Task: estimate the HISS result for the neutral Te vacancy in SnSTe [C2] (36 atoms per supercell).
Answer: calculated largest energy gap near the Fermi level 2.000 eV and calculated occupied-unoccupied gap 2.000 eV

Q: What does r²SCAN+rVV10 give for a P-for-S substitution (3-fold site) in CoS2Cl2 [C2/m] (1 in every 12 substituted)?
A: The calculated largest energy gap near the Fermi level is 0.378 eV and the calculated occupied-unoccupied gap is 0.378 eV.

Q: What does r2SCAN give for CsNa2Bi [P-3m1]?
A: The calculated largest energy gap near the Fermi level is 0.373 eV and the calculated occupied-unoccupied gap is 0.373 eV.

Q: What does rMS-RPBEl give for the neutral Cu vacancy in Cs2Cu3SnF12 [R-3m] (36 atoms per supercell) (remark: not the ground state; doubtful: the moment doesn't fit the electron count, so bands are partly filled on this k-mesh)?
A: The calculated largest energy gap near the Fermi level is 1.736 eV and the calculated occupied-unoccupied gap is 0.000 eV.